DFT results

We ran r2SCAN+rVV10 on the V(Se)^{0} defect in YCdAsSe (#12) (μ_Se at the Se-rich limit) and found that its formation enthalpy is 4.67 eV. We ran r2SCAN on the V(Ba)^{0} defect in BaPtSb (barium platinum antimonide) (#194) (μ_Ba at the Ba-rich limit) and found that its formation enthalpy is 4.46 eV. When the V(Ag)^{0} defect in K4AgAsSe (#160) (μ_Ag at the Ag-rich limit) is calculated with r2SCAN+rVV10, the formation enthalpy is 0.85 eV. When the V(O)^{0} defect in Ag2BiO4 (silver bismuth oxide) (#88) (μ_O at the O-rich limit) is calculated with r2SCAN, the formation enthalpy is 0.34 eV. We ran r2SCAN on the V(N)^{0} defect in Zr13Nb3N16 (zirconium niobium nitride) (#221) (μ_N at the N-rich limit) and found that its formation enthalpy is 0.63 eV. When the V(Mo)^{0} defect in Ti10Mo7Al47 intermetallic (#47) (μ_Mo at the Mo-rich limit) is calculated with r2SCAN, the formation enthalpy is 0.77 eV. When the V(O)^{0} defect in InAl(BO3)2 (#148) (μ_O at the O-rich limit) is calculated with r2SCAN, the formation enthalpy is 6.25 eV. We ran r2SCAN on the V(Pt)^{0} defect in Pt5In3 intermetallic (#160) (μ_Pt at the Pt-rich limit) and found that its formation enthalpy is 0.84 eV. We ran r2SCAN on the V(Mg)^{0} defect in ScMgPt2 intermetallic (#225) (μ_Mg at the Mg-rich limit) and found that its formation enthalpy is 2.41 eV. We ran r2SCAN on the V(N)^{0} defect in Hf3TiO2N4 (#73) (μ_N at the N-rich limit) and found that its formation enthalpy is 3.51 eV. We ran r2SCAN on the V(Si)^{0} defect in SiN (#61) (μ_Si at the Si-rich limit) and found that its formation enthalpy is 7.40 eV. We ran r2SCAN on the V(O)^{0} defect in Pb2Sc4TiO12 (lead scandium titanium oxide) (#2) (μ_O at the O-rich limit) and found that its formation enthalpy is 1.65 eV. When the V(Te)^{0} defect in Cu2ZnSiTe2Se2 (#5) (μ_Te at the Te-rich limit) is calculated with r2SCAN, the formation enthalpy is 2.32 eV. We ran r2SCAN on a neutral N vacancy in Ti25Mo5N29 (P4/m) (N-rich) and found that its formation enthalpy is 1.79 eV. When a neutral I vacancy in SrMgBiI (P-3m1) (I-rich) is calculated with r2SCAN+rVV10, the formation enthalpy is 3.61 eV. When the V(Sb)^{0} defect in half-Heusler ZrRuSb (μ_Sb at the Sb-rich limit) is calculated with r2SCAN, the formation enthalpy is 2.89 eV. When the V(O)^{0} defect in YBi11W4Te4O42 (#1) (μ_O at the O-rich limit) is calculated with r2SCAN+U, the formation enthalpy is 1.67 eV. We ran r2SCAN on the V(O)^{0} defect in Ba2HfOsO6 (barium hafnium osmium oxide) (#225) (μ_O at the O-rich limit) and found that its formation enthalpy is 5.44 eV. We ran r2SCAN+rVV10 on the V(Te)^{0} defect in K5LaBi4Te10 (potassium lanthanum bismuth telluride) (#12) (μ_Te at the Te-rich limit) and found that its formation enthalpy is 2.36 eV. When the V(Se)^{0} defect in MgScAlSe4 (magnesium scandium aluminum selenide) (#74) (μ_Se at the Se-rich limit) is calculated with r2SCAN, the formation enthalpy is 2.81 eV. We ran r2SCAN on the V(O)^{0} defect in SbB4As3O16 (#81) (μ_O at the O-rich limit) and found that its formation enthalpy is 1.89 eV. We ran r2SCAN on the Vac(Al)^{0} defect in V2W2AlC3 (vanadium tungsten aluminum carbide) (#194) (μ_Al at the Al-rich limit) and found that its formation enthalpy is 1.38 eV. When the V(In)^{0} defect in Mn2InN (manganese indium nitride) (#63) (μ_In at the In-rich limit) is calculated with r2SCAN, the formation enthalpy is 0.54 eV. When a neutral C vacancy in Sc2V2C3 (C2/m) (C-rich) is calculated with r2SCAN, the formation enthalpy is 1.85 eV. When the V(Ga)^{0} defect in K3Ga3As4O12 (#220) (μ_Ga at the Ga-rich limit) is calculated with r2SCAN, the formation enthalpy is 7.93 eV. When a neutral Fe vacancy in FeCoPt2 (P4/mmm) (Fe-rich) is calculated with r2SCAN, the formation enthalpy is 2.08 eV. When the V(N)^{0} defect in InHf29N40 (indium hafnium nitride) (#12) (μ_N at the N-rich limit) is calculated with r2SCAN, the formation enthalpy is 0.91 eV. We ran r2SCAN+U on a neutral O vacancy in K6Fe6SnSi17O48 (P1) (O-rich) and found that its formation enthalpy is 2.60 eV. When the V(Sr)^{0} defect in Sr11Ge4N6 (#125) (μ_Sr at the Sr-rich limit) is calculated with r2SCAN, the formation enthalpy is 2.16 eV. When the V(Cd)^{0} defect in CdSiP2 (#122) (μ_Cd at the Cd-rich limit) is calculated with r2SCAN, the formation enthalpy is 3.20 eV. We ran r2SCAN on the V(Co)^{0} defect in LiMgPdSn-type TiFeCoAl (μ_Co at the Co-rich limit) and found that its formation enthalpy is 2.86 eV. We ran r2SCAN on the V(Te)^{0} defect in Li2Sr2Mg2SiTeSe2 (#164) (μ_Te at the Te-rich limit) and found that its formation enthalpy is 4.47 eV.